First-principles data

Compound  Symmetry  Case  Method  Remark  Result  observed
rhombohedral ordered AlP<sub>0.8</sub>As<sub>0.2</sub>  #160  -  PET-OMat-S (machine-learned potential)  -  elastic stiffness c44 40.23 GPa  -
Ti<sub>2</sub>BC  -  (100) film, about 9 Å thick, orientation given in the ordered crystal's axes, with hafnium in place of the outermost titanium  GGA-PBEsol  -  mean nearest-neighbour distance 2.016 Å; geometric thickness (center to center of the outermost atoms) 7.676 Å; d<sub>NN</sub> between a substituted site and the rest of the film 2.164 Å  -
HfZr2N3  Immm  -  GGA-PBEsol  -  a 3.205 Å; lattice constant b 4.530 Å; cell parameter along the c axis 9.627 Å; density ρ 9.575 g cm⁻³; mean nearest-neighbour distance 2.248 Å; minimum interatomic distance 2.230 Å  -
PtSn4  Ccce  (001) surface, 13.1 Å film  r²SCAN  doubtful: it includes the strain energy of another functional's geometry  surface energy σ 0.63 J/m^2  -
trigonal AlGaNP  #156  neutral Cu in an interstitial position (Cu<sub>i</sub>), 36-atom supercell  GGA-PBE  -  calculated E<sub>gap</sub> (HOMO-LUMO) 0.000 eV  -
rhombohedral ordered AlP<sub>0.5</sub>As<sub>0.5</sub>  #160  neutral P vacancy (V<sub>P</sub>), in-plane biaxial strain of +1.2%, (0001) orientation (pseudocubic {111}), 28-atom simulation cell  DFT-LDA  -  total magnetic moment per cell 1 μB; max. atomic spin moment m<sub>s</sub> 0.200 μB  -
tetragonal AgTe<sub>2</sub>Se  #139  -  GGA-PBEsol  -  ΔE<sub>f</sub> -0.02 eV atom⁻¹  -
In2AlSb3  P3m1  -  GGA-PBEsol  -  ΔE<sub>f</sub> -0.07 eV atom⁻¹  -
trigonal Sc<sub>2</sub>YN<sub>3</sub> (10-10)  #164  thickness t = 11.3 Å  r²SCAN  doubtful: it includes the strain energy of another functional's geometry  surface energy σ 3.32 J/m^2  -
AgLiS  Cmcm  (100) surface, 9.0 Å film  DFT-LDA  -  calculated lowest direct band-gap energy E<sub>dir</sub> 2.126 eV  -
tetragonal AuAg  #123  -  GGA-PBE  -  DOS near E<sub>F</sub> (about ±0.4 eV) 0.277 states/eV per atom; polycrystalline shear modulus in the Voigt-Reuss-Hill approximation 27.54 GPa; aggregate Young's modulus Y (VRH) 76.54 GPa; mixing enthalpy (reference states: Ag and Au, both in space group Fm-3m) -61.63 meV atom⁻¹; ν<sub>H</sub> 0.390; longitudinal wave velocity of the polycrystalline aggregate 3.272 km/s  -
Ga2AlAs3  Imm2  (100) surface, 8.0 Å film  r²SCAN  -  electron affinity χ 3.99 eV  -
monoclinic Ge<sub>7</sub>C  #12  neutral C vacancy (V<sub>C</sub>), 32-atom supercell  r2SCAN+rVV10  -  DOS near E<sub>F</sub> (about ±0.4 eV) 0.142 states/eV per atom  -
trigonal Mo<sub>2</sub>W (10-10)  #164  thickness t = 7.7 Å  GGA-PBEsol  -  work function Φ 4.27 eV  -
tetragonal ordered Sn<sub>0.5</sub>Si<sub>0.5</sub>C (110)  #122  thickness t = 10.1 Å  rev-vdW-DF2  -  electron affinity χ 4.90 eV  -
stishovite (silicon(IV) oxide)  -  (001) surface, thickness t = 6.7 Å  GGA-PBE  -  VBM depth below vacuum 6.90 eV  SiO2 (amorphous): ionisation energy = 9.4 eV
trigonal VMoS<sub>3</sub>Te  #156  neutral Te-on-S antisite (Te<sub>S</sub>) (site 3 of 3), 24-atom supercell  HSE03  -  total magnetic moment per cell 2.268 μB; max. atomic spin moment m<sub>s</sub> 1.258 μB  -
monoclinic ordered Zr<sub>0.25</sub>Hf<sub>0.75</sub>O<sub>2</sub>  #10  -  r²SCAN  -  calculated largest spacing between adjacent energy levels near the Fermi level 4.335 eV; calculated E<sub>gap</sub> (HOMO-LUMO) 4.335 eV  -
WVO4  Cmmm  (100) surface, 6.6 Å film  MACE-MPA-0 (machine-learned potential)  -  surface energy σ 1.20 J/m^2  -
rutile tin(IV) oxide (100)  #136  thickness t = 7.2 Å  GGA-PBEsol  -  surface energy σ 1.28 J/m^2  -
hexagonal AlZr<sub>3</sub>Hf<sub>4</sub>  #187  -  SevenNet-0 (machine-learned potential)  -  elastic-constant Debye temperature T<sub>D</sub> 139.9 K  -
orthorhombic ordered Hf<sub>0.25</sub>Ti<sub>0.75</sub>O<sub>2</sub>  #38  -  GGA-PBEsol  doubtful  electron effective mass m* 1.52 m_0  -
1T-HfSe2  P-3m1  sheet, 4 layers  PET-OMat-S+D3(BJ) (machine-learned potential)  -  cleavage energy E<sub>cl</sub> 0.45 J/m^2  -
Zr2NbCN2  Imm2  O substituting for N (site 2 of 2), 1 in 10  SevenNet-l3i5 (machine-learned potential)  -  substitutional energy -1.26 eV  -